| formula | symmetry | case | functional | remark | result |
|---|---|---|---|---|---|
| SnReSe₄ | No. 187 | +0.8% equibiaxial strain in (0001) | rev-vdW-DF2 | - | density of states within about 0.2 eV of the Fermi level 0.532 states/eV per atom; energy relative to the unstrained cell 1.217 meV/atom; mean in-plane stress, positive in tension 1.185 GPa |
| BaCuGaP2 | I-4m2 | - | TPSS | doubtful | density of states within about 0.2 eV of the Fermi level 0.098 states/eV per atom |
| HfReS₂Se₂ | No. 187 | +1.2% equibiaxial strain in (0001) | PBE | - | density of states within about 0.2 eV of the Fermi level 0.406 states/eV per atom |
| VWC₂ | No. 187 | - | PBEsol | - | density of states within about 0.2 eV of the Fermi level 0.524 states/eV per atom; mean Fermi velocity 4.631 10⁵ m/s |
| CuZr | No. 63 | - | LAK | - | density of states within about 0.2 eV of the Fermi level 0.901 states/eV per atom; mean Fermi velocity 2.449 10⁵ m/s |
| Ti₃Nb₂Ru₅ | No. 10 | +1.6% strain along the [100] axis, no transverse cell relaxation | r2SCAN | - | density of states within about 0.2 eV of the Fermi level 0.660 states/eV per atom; energy relative to the unstrained cell 3.883 meV/atom; uniaxial stress, positive in tension 5.658 GPa |
| Co4TiAl3 | Im-3m | on the lattice of Co4Al3Fe | PW91 | - | density of states within about 0.2 eV of the Fermi level 0.589 states/eV per atom; largest spin moment on one atom 0.000 μB |
| B2 ZrRu | - | - | revPBE | - | density of states within about 0.2 eV of the Fermi level 0.306 states/eV per atom; mean Fermi velocity 5.839 10⁵ m/s |
| TaHfN₂ | No. 123 | - | SCAN | doubtful | density of states within about 0.2 eV of the Fermi level 0.349 states/eV per atom |
| HfTe2 | P-3m1 | - | PBE+D3(BJ) | - | density of states within about 0.2 eV of the Fermi level 0.298 states/eV per atom; mean Fermi velocity 5.130 10⁵ m/s |
| Pt₃PdGe₄ | No. 6 | ε_[010] = -2%, uniaxial | PBE | - | density of states within about 0.2 eV of the Fermi level 0.271 states/eV per atom; energy relative to the unstrained cell 2.344 meV/atom; uniaxial stress, positive in tension -2.041 GPa |
| Ti₄MoN₅ | No. 166 | ε_[0001] = -1.5%, uniaxial | PBEsol | - | density of states within about 0.2 eV of the Fermi level 0.425 states/eV per atom; energy relative to the unstrained cell 2.497 meV/atom; uniaxial stress, positive in tension -5.471 GPa |
| Ti (titanium) | No. 229 | - | PBE | - | density of states within about 0.2 eV of the Fermi level 2.317 states/eV per atom; mean Fermi velocity 2.983 10⁵ m/s |
| Pd₄SiGe | No. 187 | - | PBEsol | - | density of states within about 0.2 eV of the Fermi level 0.489 states/eV per atom |
| LaRu₂Ge₂ | No. 139 | - | PBEsol | - | density of states within about 0.2 eV of the Fermi level 0.466 states/eV per atom |
| Ag6InSn | Pmm2 | - | revPBE | doubtful | density of states within about 0.2 eV of the Fermi level 0.334 states/eV per atom |
| VSnSe₃S | - | two-dimensional structure, ε_biax = -1.6% in plane | PBE | - | density of states within about 0.2 eV of the Fermi level 0.451 states/eV per atom; spin polarisation near the Fermi level 59.58 %; largest spin moment on one atom 1.201 μB |
| Ta₃WN₄ | No. 44 | - | PBEsol | - | density of states within about 0.2 eV of the Fermi level 0.288 states/eV per atom |
| CoNiGeSi | No. 47 | pressure: 6 GPa | PBE | - | density of states within about 0.2 eV of the Fermi level 0.563 states/eV per atom; mean Fermi velocity 4.686 10⁵ m/s |
| VNbO4 | Cmmm | -2.4% uniaxial strain along [100] | PBEsol | - | density of states within about 0.2 eV of the Fermi level 0.662 states/eV per atom; spin polarisation near the Fermi level 85.78 %; largest spin moment on one atom 1.533 μB; energy relative to the unstrained cell 9.456 meV/atom; uniaxial stress, positive in tension -10.04 GPa |
| C15 HfV₂ | No. 227 | - | PBEsol | - | density of states within about 0.2 eV of the Fermi level 2.221 states/eV per atom |
| RuIrGe | No. 194 | - | PBEsol | - | density of states within about 0.2 eV of the Fermi level 0.668 states/eV per atom |
| CaCu5-type YCu₅ | - | fixed CaCu₅ cell | WC | - | density of states within about 0.2 eV of the Fermi level 0.570 states/eV per atom |
| ReZn | No. 221 | fixed MnZn cell | PBEsol | - | density of states within about 0.2 eV of the Fermi level 0.705 states/eV per atom; mean Fermi velocity 6.420 10⁵ m/s; elastic constant C11 365.4 GPa; elastic constant C12 325.4 GPa; elastic constant C44 242.4 GPa |